Calculated properties

formula; space group; system; theory; remark; result
Ca1 F6 Li1 Zn1; No. 149; -; PET-MAD-S 1.6 (machine-learned potential); without LO-TO splitting; highest Γ-point phonon frequency 470 1/cm
gallium (Ga); No. 63; pressure: 12 GPa; DFT (r2SCAN); -; lowest optical-branch frequency at the BZ center (negative for an imaginary mode) 61.89 1/cm
NaCuC2; P4/mmm; -; DFT (PBEsol); doubtful; "mean clamped-ion dielectric constant 4.791; directionally averaged long-wavelength refractive index 2.189"
Ba1 O3 Pd1; No. 148; fixed CaPdO₃ cell; DFT (PBEsol); -; calculated VBM–CBM gap 0.55 eV
RbHgInF6; P312; on the lattice of RbHgScF6; DFT (PBEsol); -; static dielectric constant κ 6.4
Ca1 N2 Ti1; No. 129; -; DFT (PBEsol); -; lowest optical-branch frequency at the BZ center (negative for an imaginary mode) 126.5 1/cm
ordered AlP₀.₄As₀.₄Sb₀.₂; No. 160; -; hybrid DFT (HSE06); -; "calculated direct gap E_g,dir 1.493 eV; direction-averaged hole mass m_h (harmonic mean) 0.288 m₀"
ordered InSe₀.₇₅S₀.₂₅; No. 160; uniaxial [112̄0] strain of -1%; rVV10; without LO-TO splitting; highest Γ-point phonon frequency 248 1/cm
Al2 Co3 V1; No. 123; uniaxial [001] strain of -1.2%; PBEsol+DMFT; -; calculated VBM–CBM gap 0.00 eV
ordered Hg₀.₅Cd₀.₅Te; No. 8; -; hybrid DFT (HSE06); -; calculated VBM–CBM gap 0.67 eV
Ca1 Pd2 Zn2; No. 139; -; DFT (r2SCAN); -; V/N 18.7 Å3/atom
Au5 La1 Zn1; No. 119; -; mBEEF; -; calculated VBM–CBM gap 0.00 eV